gaseous PtO(OH)2⁻, doublet, anion of: dihydroxooxoplatinum by ωB97X-D3(BJ) → min. Pt-O distance (centre to ligand) 1.768 Å, longest Pt–O distance from the central atom to a ligand 2.005 Å, narrowest O–Pt–O angle 76 degrees, largest angle subtended at Pt by two O atoms 148 degrees
gaseous Pt(OAc)⁻, singlet, rearranged, anion of: (acetato)platinum by ωB97X-D3(BJ) → d$_{min}$(Pt–O) 1.963 Å